We ran HLE17 on AuRhO2 in R-3m, #166 and found that its calculated band gap is 0.94 eV.